Calculated properties

Q: What does DFT-r2SCAN give for Sr2GeO4 (Ama2)?
A: The average volume per atom is 15.5 Å³ per atom.

Q: What does r²SCAN+rVV10 give for Tl2HgBe2Cl6 (P-1)?
A: The average volume per atom is 27.3 Å³ per atom.

Q: What does r²SCAN+rVV10 give for monoclinic TlAsP2Se6 (P21)?
A: The average volume per atom is 26.7 Å³ per atom.

Q: What does DFT-r2SCAN give for ScTi2S4 (C2/m)?
A: The average volume per atom is 18.4 Å³ per atom.